DFT results

Q: What does r2SCAN+D3(BJ) give for ZrBa6O8 [Fm-3m, No. 225]?
A: The formation enthalpy is -3.04 eV per atom.

Task: estimate the PET-OMat-S (machine-learned potential) result for InB4N5 [Imm2, No. 44].
Answer: formation enthalpy -0.60 eV per atom

Task: estimate the MACE-MPA-0 (machine-learned potential) result for VHf3N4 [Pmmm, No. 47].
Answer: formation enthalpy -1.62 eV per atom

Q: What does WC give for BaBeSbH [P3m1] (remark: doubtful: it includes the strain energy of another functional's geometry)?
A: The formation enthalpy is -0.65 eV per atom.

Task: estimate the DFT-r2SCAN result for AuAg2Na3F6 [C2/m, No. 12].
Answer: formation enthalpy -2.00 eV per atom

Task: estimate the DFT (LDA) result for HfMo3N4 [I4/mmm] (remark: doubtful: it includes the strain energy of another functional's geometry).
Answer: formation enthalpy -0.91 eV per atom

Task: estimate the DFT-HSE06 result for V2TiCN2 [Cm, No. 8].
Answer: formation enthalpy -0.97 eV per atom

Q: What does DFT-HSE06 give for Al2NbTi [Pmn21, No. 31]?
A: The formation enthalpy is -0.40 eV per atom.

Task: estimate the RPA@r2SCAN result for NaKAsH [P3m1, No. 156].
Answer: formation enthalpy -0.42 eV per atom

Q: What does SevenNet-0 (machine-learned potential) give for AlGa3N2Sb2 [R3m, No. 160] (remark: doubtful: it relaxed to a cell whose proportions differ from the given one's by over 8%)?
A: The formation enthalpy is -0.07 eV per atom.

Task: estimate the r2SCAN+D3(BJ) result for Ga2S5 [C2/m, No. 12].
Answer: formation enthalpy -0.52 eV per atom

Task: estimate the MACE-MPA-0 (machine-learned potential) result for CuZr2Sc2 [I4/mmm, No. 139].
Answer: formation enthalpy -0.10 eV per atom

Task: estimate the r2SCAN+rVV10 result for RbKCs2S2 [P-4m2, No. 115].
Answer: formation enthalpy -1.27 eV per atom

Task: estimate the DFT (LDA) result for LaSeO3Cl [P21/m, No. 11].
Answer: formation enthalpy -2.26 eV per atom

Q: What does DFT-PBEsol give for MgGeAs2 (magnesium germanium diarsenide) [I-42d, No. 122]?
A: The formation enthalpy is -0.23 eV per atom.

Q: What does PET-OMat-S (machine-learned potential) give for Zr3HfN4Se2 [Cm, No. 8]?
A: The formation enthalpy is -1.68 eV per atom.

Q: What does optB88-vdW give for GaAg3Ba [I4mm, No. 107] (remark: doubtful: it includes the strain energy of another functional's geometry)?
A: The formation enthalpy is -0.30 eV per atom.

Q: What does DFT (LDA) give for PN2Cl5 [P1, No. 1] (remark: doubtful: it includes the strain energy of another functional's geometry)?
A: The formation enthalpy is -0.61 eV per atom.

Task: estimate the rVV10 result for Bi3S3O2 [I4/mmm].
Answer: formation enthalpy -0.88 eV per atom

Q: What does DFT (LDA) give for Ga3InN4 [R3m, No. 160]?
A: The formation enthalpy is -0.59 eV per atom.

Task: estimate the DFT-PBEsol result for K2NaP [Fm-3m, No. 225].
Answer: formation enthalpy -0.11 eV per atom

Task: estimate the PET-OMAD-S (machine-learned potential) result for AlIn4N5 [I-4m2, No. 119].
Answer: formation enthalpy -0.27 eV per atom

Q: What does r2SCAN+SOC give for CsScCdI6 [P312]?
A: The formation enthalpy is -1.42 eV per atom.

Task: estimate the DFT-r2SCAN result for BiTlAlAsTe4 [P2/m, No. 10].
Answer: formation enthalpy -0.06 eV per atom